Na2MnCl4 in Pbam, No. 55, neutral Cl vacancy (VCl) (5-fold site), 28-atom simulation cell, with respect to the elemental phases / PET-OMat-S (machine-learned potential) / E_f: 3.6 eV
NbC in P6_3/mmc, No. 194, neutral H at an interstitial site (H(i)), supercell of 36 atoms, under niobium-rich conditions / DFT (PBE) / E_f: 1.0 eV
Mo2SeTe3 in P-3m1, neutral O interstitial, 36-atom cell, from the pure elements / DFT-LDA (remark: doubtful: it includes the strain energy of another functional's geometry) / E_f: -1.3 eV
chalcopyrite AgInTe2, neutral Te vacancy (VTe), 32-atom simulation cell, with respect to the elemental phases / r2SCAN+D4 (remark: doubtful: it includes the strain energy of another functional's geometry) / E_f: 2.1 eV
TaW2SnSe3S5 in P3m1, neutral Se vacancy (next to 3 Ta), 48-atom cell, from the pure elements / PBE+D3(BJ) / E_f: 2.5 eV
Sc2MnGeTe5 in P3m1, No. 156, neutral Te vacancy (VTe) (site 3 of 5), 36-atom simulation cell, with respect to the elemental phases / rev-vdW-DF2 / E_f: 3.2 eV
defect chalcopyrite ZnIn2Te4, neutral In vacancy (VIn) (site 1 of 2), 35-atom simulation cell, with respect to the elemental phases / SevenNet-l3i5 (machine-learned potential) / E_f: 1.9 eV
TiNbCN in P-1, No. 2, neutral Ti on the Nb site (TiNb), 32-atom simulation cell, with respect to the elemental phases / vdW-DF-C09 (remark: doubtful: it includes the strain energy of another functional's geometry) / E_f: -1.1 eV
Ti2CN in R-3m, No. 166, neutral C vacancy (VC), 28-atom simulation cell, with respect to the elemental phases / DFT (PBEsol) / E_f: 0.8 eV
ordered GaSe0.75S0.25 in P3m1, No. 156, neutral Ga vacancy (VGa) (site 1 of 8), 48-atom simulation cell, with respect to the elemental phases / rev-vdW-DF2 / E_f: 2.3 eV
W2B in I4/mcm, neutral W vacancy, 24-atom cell, W-rich / MACE-MPA-0 (machine-learned potential) / E_f: 2.9 eV
Hf2ZrS3Se3 in P3m1, No. 156, neutral Zr on the Hf site (ZrHf) (site 1 of 2), 36-atom simulation cell, with respect to the elemental phases / PET-MAD-S 1.6+D3(BJ) (machine-learned potential) / E_f: 0.0 eV
TaMoSe4 in P-6m2, neutral Ta interstitial, 24-atom cell, from the pure elements / PET-OMat-S (machine-learned potential) (remark: doubtful: it includes the strain energy of another functional's geometry) / E_f: 2.1 eV
Pt2Mo-type VNi2, neutral vanadium vacancy (Vac(V)), supercell of 27 atoms, under nickel-rich conditions / PET-OMat-S (machine-learned potential) / E_f: 1.8 eV
Ti3CN2 in Immm, neutral N-on-C antisite, 30-atom cell, from the pure elements / WC (remark: doubtful: it includes the strain energy of another functional's geometry) / E_f: -2.3 eV
PtPd2NiSi4 in Pm, No. 6, neutral Pd on the Pt site (PdPt) (site 1 of 2), 32-atom simulation cell, with respect to the elemental phases / DFT (PBEsol) / E_f: 0.3 eV